First-principles data

| formula | space group | functional | remark | result |
|---|---|---|---|---|
| BaSc2S3 (barium scandium sulfide) | P-3m1 | SevenNet-0 (machine-learned potential) | - | elastic constant C44 38.68 GPa; Poisson's ratio (Hill average) 0.303; longitudinal speed of sound in a polycrystal 5.143 km/s; transverse speed of sound in a polycrystal 2.736 km/s; elastic Debye temperature 324.0 K |
| Cs2VCl4Br2 | I4/mmm | MACE-MPA-0 (machine-learned potential) | - | elastic constant C44 4.73 GPa; Poisson's ratio (Hill average) 0.233; longitudinal speed of sound in a polycrystal 2.044 km/s; transverse speed of sound in a polycrystal 1.206 km/s; elastic Debye temperature 121.5 K |
| BaPtGa3 intermetallic | I4mm | PET-MAD-S 1.6 (machine-learned potential) | - | elastic constant C44 34.24 GPa; Poisson's ratio (Hill average) 0.307; longitudinal speed of sound in a polycrystal 3.593 km/s; transverse speed of sound in a polycrystal 1.895 km/s; elastic Debye temperature 225.5 K |
| SnZrBr6 (tin zirconium bromide) | R-3 | PET-OMat-S (machine-learned potential) | - | elastic constant C44 13.62 GPa; Poisson's ratio (Hill average) 0.161; longitudinal speed of sound in a polycrystal 2.366 km/s; transverse speed of sound in a polycrystal 1.504 km/s; elastic Debye temperature 151.3 K |
| Ti2Ta intermetallic | P6/mmm | PET-MAD-S 1.6 (machine-learned potential) | - | elastic constant C44 18.43 GPa; Poisson's ratio (Hill average) 0.373; longitudinal speed of sound in a polycrystal 4.362 km/s; transverse speed of sound in a polycrystal 1.962 km/s; elastic Debye temperature 254.5 K |
| V2W intermetallic | P-3m1 | SevenNet-l3i5 (machine-learned potential) | - | elastic constant C44 30.84 GPa; Poisson's ratio (Hill average) 0.419; longitudinal speed of sound in a polycrystal 4.777 km/s; transverse speed of sound in a polycrystal 1.782 km/s; elastic Debye temperature 248.2 K |
| Ca5Au4In intermetallic | P4/mmm | PET-OMAD-S (machine-learned potential) | - | elastic constant C44 30.60 GPa; Poisson's ratio (Hill average) 0.292; longitudinal speed of sound in a polycrystal 3.244 km/s; transverse speed of sound in a polycrystal 1.757 km/s; elastic Debye temperature 203.4 K |
| TaMo7 intermetallic | R-3m | PET-OMat-S (machine-learned potential) | - | elastic constant C44 119.4 GPa; Poisson's ratio (Hill average) 0.311; longitudinal speed of sound in a polycrystal 5.888 km/s; transverse speed of sound in a polycrystal 3.084 km/s; elastic Debye temperature 407.2 K |
| Cd2HgSSe2 | I-4m2 | DFT-PBEsol | - | elastic constant C44 22.49 GPa; Poisson's ratio (Hill average) 0.373; longitudinal speed of sound in a polycrystal 3.480 km/s; transverse speed of sound in a polycrystal 1.567 km/s; elastic Debye temperature 174.8 K |
| CoPt5 | P-62m | PET-OMat-S (machine-learned potential) | - | elastic constant C44 35.86 GPa; Poisson's ratio (Hill average) 0.391; longitudinal speed of sound in a polycrystal 3.972 km/s; transverse speed of sound in a polycrystal 1.682 km/s; elastic Debye temperature 229.1 K |
| Ti8Ta | I4/mmm | EAM (force field) | - | elastic constant C44 57.95 GPa; Poisson's ratio (Hill average) 0.363; longitudinal speed of sound in a polycrystal 4.951 km/s; transverse speed of sound in a polycrystal 2.298 km/s; elastic Debye temperature 294.8 K |
| TaNbIn intermetallic | I4mm | PET-OMAD-S (machine-learned potential) | - | elastic constant C44 79.43 GPa; Poisson's ratio (Hill average) 0.340; longitudinal speed of sound in a polycrystal 4.277 km/s; transverse speed of sound in a polycrystal 2.107 km/s; elastic Debye temperature 264.8 K |
| TlCrOsO6 (thallium chromium osmium oxide) | P312 | DFT-PBEsol | - | elastic constant C44 19.06 GPa; largest spin moment on one atom 1.733 μB; Poisson's ratio (Hill average) 0.249; longitudinal speed of sound in a polycrystal 3.417 km/s; transverse speed of sound in a polycrystal 1.976 km/s; elastic Debye temperature 271.0 K |
| Li2MgZnN2 | R3m | PET-OMat-S (machine-learned potential) | - | elastic constant C44 97.26 GPa; Poisson's ratio (Hill average) 0.199; longitudinal speed of sound in a polycrystal 7.698 km/s; transverse speed of sound in a polycrystal 4.718 km/s; elastic Debye temperature 715.0 K |
| Sr2LaFeO6 (strontium lanthanum iron oxide) | Fm-3m | DFT-HSE06 | not the ground state; doubtful: two programs disagree under PBEsol | elastic constant C44 -14.78 GPa |
| Ba3ZrFe2O9 (barium zirconium iron oxide) | P-3m1 | DFT-PBEsol | - | elastic constant C44 84.48 GPa; Poisson's ratio (Hill average) 0.256 |
| SrZnBiSb (strontium zinc bismuth antimonide) | I4/mmm | PET-OMat-S (machine-learned potential) | - | elastic constant C44 19.43 GPa; Poisson's ratio (Hill average) 0.282; longitudinal speed of sound in a polycrystal 3.037 km/s; transverse speed of sound in a polycrystal 1.672 km/s; elastic Debye temperature 180.2 K |
| CaLa2Au6 | P6/mmm | PET-OMat-S (machine-learned potential) | - | elastic constant C44 13.39 GPa; highest zone-centre vibration of the computed cell 138.8 cm⁻¹; Poisson's ratio (Hill average) 0.425; longitudinal speed of sound in a polycrystal 2.584 km/s; transverse speed of sound in a polycrystal 0.932 km/s; elastic Debye temperature 108.8 K |
| ordered Ba0.5Sr0.5O | P4/mmm | SG4 | - | elastic constant C44 41.55 GPa; Poisson's ratio (Hill average) 0.269; longitudinal speed of sound in a polycrystal 5.027 km/s; transverse speed of sound in a polycrystal 2.826 km/s; elastic Debye temperature 351.1 K |
| CoNi3Cu3 | R3m | EAM (force field) | - | elastic constant C44 57.07 GPa; Poisson's ratio (Hill average) 0.301; longitudinal speed of sound in a polycrystal 5.183 km/s; transverse speed of sound in a polycrystal 2.767 km/s; elastic Debye temperature 409.8 K |
| RuPb8 intermetallic | P-62m | MACE-MPA-0 (machine-learned potential) | - | elastic constant C44 10.91 GPa; highest zone-centre vibration of the computed cell 117.2 cm⁻¹; Poisson's ratio (Hill average) 0.400; longitudinal speed of sound in a polycrystal 2.148 km/s; transverse speed of sound in a polycrystal 0.879 km/s; elastic Debye temperature 96.33 K |
| Ti4NiCu | P4/mmm | EAM (force field) | doubtful: it relaxed to a cell whose proportions differ from the given one's by over 8% | elastic constant C44 79.01 GPa; Poisson's ratio (Hill average) 0.353; longitudinal speed of sound in a polycrystal 5.414 km/s; transverse speed of sound in a polycrystal 2.578 km/s; elastic Debye temperature 346.0 K |
| Pt4AuCu intermetallic | P4/mmm | EAM (force field) | - | elastic constant C44 55.81 GPa; Poisson's ratio (Hill average) 0.395; longitudinal speed of sound in a polycrystal 3.758 km/s; transverse speed of sound in a polycrystal 1.564 km/s; elastic Debye temperature 215.1 K |
| In2CS | P-4m2 | PBE0+SOC | - | elastic constant C44 47.11 GPa; Poisson's ratio (Hill average) 0.301; longitudinal speed of sound in a polycrystal 5.120 km/s; transverse speed of sound in a polycrystal 2.730 km/s; elastic Debye temperature 331.4 K |
| ordered In0.5Al0.5Bi | I-42d | DFT-PBEsol | - | elastic constant C44 23.63 GPa; Poisson's ratio (Hill average) 0.301; longitudinal speed of sound in a polycrystal 3.079 km/s; transverse speed of sound in a polycrystal 1.644 km/s; elastic Debye temperature 167.5 K |
| ScAuIn intermetallic | P63/mmc | PET-OMat-S (machine-learned potential) | - | elastic constant C44 18.38 GPa; Poisson's ratio (Hill average) 0.356; longitudinal speed of sound in a polycrystal 3.528 km/s; transverse speed of sound in a polycrystal 1.668 km/s; elastic Debye temperature 203.6 K |
| ScSiGeTaO8 | I-4m2 | SevenNet-0+D3(BJ) (machine-learned potential) | - | elastic constant C44 76.57 GPa; highest zone-centre vibration of the computed cell 977.4 cm⁻¹; energy of mixing from ScSi2TaO8 and ScGe2TaO8 in the I-4m2 structure 4.046 meV/atom; Poisson's ratio (Hill average) 0.322; longitudinal speed of sound in a polycrystal 7.592 km/s; transverse speed of sound in a polycrystal 3.894 km/s |
| ScZrZn2 intermetallic | P4/mmm | PET-OMAD-S (machine-learned potential) | - | elastic constant C44 68.61 GPa; Poisson's ratio (Hill average) 0.309; longitudinal speed of sound in a polycrystal 4.836 km/s; transverse speed of sound in a polycrystal 2.543 km/s; elastic Debye temperature 324.2 K |
| InCuGa2O4 (indium copper gallium oxide) | P-6m2 | DFT-PBEsol | - | elastic constant C44 36.28 GPa; Poisson's ratio (Hill average) 0.311; longitudinal speed of sound in a polycrystal 5.952 km/s; transverse speed of sound in a polycrystal 3.115 km/s; elastic Debye temperature 455.4 K |
| VPt12Zn3 intermetallic | P4/mmm | PET-OMat-S (machine-learned potential) | - | elastic constant C44 90.41 GPa; Poisson's ratio (Hill average) 0.347 |
| SrInN | P4/nmm | PET-MAD-S 1.6 (machine-learned potential) | - | elastic constant C44 44.27 GPa; Poisson's ratio (Hill average) 0.233; longitudinal speed of sound in a polycrystal 4.515 km/s; transverse speed of sound in a polycrystal 2.663 km/s; elastic Debye temperature 319.0 K |
| Tl2LiMnH6 | P-3m1 | MACE-MPA-0 (machine-learned potential) | - | elastic constant C44 2.04 GPa; Poisson's ratio (Hill average) 0.326; longitudinal speed of sound in a polycrystal 1.973 km/s; transverse speed of sound in a polycrystal 1.002 km/s; elastic Debye temperature 141.7 K |